Computed values

ordered In<sub>0.2</sub>Al<sub>0.8</sub>P<sub>0.2</sub>As<sub>0.8</sub> in Cm, monoclinic, (010) face, 8.1 Å thin film by PBEsol => surface energy 0.8 J/m²
Rb2NiH4 in I4/mmm, (100) surface, 5.9 Å film by PET-OMat-S (machine-learned potential) => surface energy 0.2 J/m²
MgZr<sub>3</sub>Ti<sub>2</sub> in P4/mmm, tetragonal, (110) face, 8.5 Å thin film by r2SCAN+SOC (remark: doubtful: it includes the strain energy of another functional's geometry) => surface energy 1.6 J/m²
Y<sub>2</sub>NiGe<sub>6</sub> in Amm2, orthorhombic, (010) face, 4.0 Å thin film by LDA (remark: doubtful: it includes the strain energy of another functional's geometry) => surface energy 1.3 J/m²
TaRuCu<sub>2</sub> in I4/mmm, tetragonal, (100) face, 5.4 Å thin film by HSE06 (remark: doubtful: it includes the strain energy of another functional's geometry) => surface energy 2.8 J/m²
RhPt<sub>5</sub>Pd<sub>4</sub> in P4/mmm, tetragonal, (110) face, 7.8 Å thin film by vdW-DF-C09 (remark: doubtful: it includes the strain energy of another functional's geometry) => surface energy 2.5 J/m²
Al<sub>2</sub>Cu in P2<sub>1</sub>/m, monoclinic, (010) face, 9.7 Å thin film by BEEF-vdW (remark: doubtful: it includes the strain energy of another functional's geometry) => surface energy 1.1 J/m²
Ta<sub>5</sub>W<sub>6</sub>Mo in Immm, orthorhombic, (001) face, 20.3 Å thin film by EAM (force field) => surface energy 2.3 J/m²
SrAg2GaS4 in I-42m, (100) surface, 6.7 Å film by MACE-MPA-0 (machine-learned potential) => surface energy 0.2 J/m²
MoNiB<sub>2</sub> in P2<sub>1</sub>/m, monoclinic, (010) face, 9.1 Å thin film by PBEsol => surface energy 3.4 J/m²
ZrS in P4/nmm, tetragonal, (100) face, 8.9 Å thin film by MS1 (remark: doubtful: it includes the strain energy of another functional's geometry) => surface energy 1.2 J/m²
BaAl<sub>2</sub>S<sub>4</sub> in P4/nbm, tetragonal, (100) face, 3.8 Å thin film by PBEsol => surface energy 0.3 J/m²
NpI3 in P63/m, (0001) surface, 9.1 Å film by r2SCAN (remark: not the ground state) => surface energy 0.0 J/m²
Rh3Pt in I4/mmm, (100) surface, 5.7 Å film by PBEsol => surface energy 2.7 J/m²
RuB<sub>2</sub> in Pmmn, orthorhombic, (100) face, 14.3 Å thin film by HSE06 (remark: doubtful: it includes the strain energy of another functional's geometry) => surface energy 2.8 J/m²
TiNb<sub>2</sub>Ge<sub>6</sub> in C222, orthorhombic, (001) face, 13.5 Å thin film by HISS (remark: doubtful: it includes the strain energy of another functional's geometry) => surface energy 2.3 J/m²
RbAgI<sub>2</sub> in I-4m2, tetragonal, (100) face, 9.0 Å thin film by r2SCAN+SOC (remark: doubtful: it includes the strain energy of another functional's geometry) => surface energy 0.2 J/m²
Ge<sub>2</sub>Si<sub>7</sub>C in R3m, rhombohedral, (11-20) face, 7.5 Å thin film by HSE06 (remark: doubtful: it includes the strain energy of another functional's geometry) => surface energy 1.1 J/m²
Ta<sub>2</sub>MoN<sub>3</sub> in P-62m, hexagonal, (10-11) face, 9.7 Å thin film by HSE06 (remark: doubtful: it includes the strain energy of another functional's geometry) => surface energy 2.1 J/m²
RuFeRhGa in F-43m, cubic, (110) face, 4.2 Å thin film by WC (remark: doubtful: it includes the strain energy of another functional's geometry) => surface energy 2.4 J/m²
LaYAgCu in F-43m, cubic, (110) face, 12.7 Å thin film by HSE06 (remark: doubtful: it includes the strain energy of another functional's geometry) => surface energy 0.9 J/m²
Y2Ni2Ga in Immm, (010) surface, 10.6 Å film by r2SCAN+rVV10 => surface energy 1.6 J/m²
ordered Zr<sub>0.5</sub>Ti<sub>0.5</sub>Ge<sub>0.5</sub>Si<sub>1.5</sub> in C2, monoclinic, (100) face, 8.7 Å thin film by MACE-MPA-0 (machine-learned potential) => surface energy 1.5 J/m²
Ru<sub>2</sub>NiAl<sub>3</sub> in P4/mmm, tetragonal, (110) face, 6.3 Å thin film by PBEsol => surface energy 2.3 J/m²
Ti3MoAl2 in P-3m1, (11-20) surface, 8.9 Å film by HSE06 (remark: doubtful: it includes the strain energy of another functional's geometry) => surface energy 2.4 J/m²
ZrSi<sub>2</sub>O<sub>6</sub> in C2/c, monoclinic, (001) face, 7.6 Å thin film by r2SCAN => surface energy 1.7 J/m²
LaNi<sub>2</sub>BiSb in P4/nmm, tetragonal, (100) face, 6.8 Å thin film by MACE-MPA-0 (machine-learned potential) => surface energy 0.8 J/m²
Hf2RuPdBi2 in I-42d, (010) surface, 4.5 Å film by PBEsol => surface energy 1.4 J/m²
Co<sub>3</sub>NiCu<sub>3</sub> in Imm2, orthorhombic, (010) face, 5.2 Å thin film by EAM (force field) => surface energy 1.8 J/m²
Ag5Cu4 in Fmm2, (010) surface, 11.8 Å film by r2SCAN+SOC (remark: doubtful: it includes the strain energy of another functional's geometry) => surface energy 1.1 J/m²
NbRuCu in I4mm, tetragonal, (110) face, 6.8 Å thin film by SevenNet-l3i5 (machine-learned potential) => surface energy 2.0 J/m²
Co2AlSi2 in P-3m1, (10-10) surface, 6.7 Å film by LDA (remark: doubtful: it includes the strain energy of another functional's geometry) => surface energy 2.7 J/m²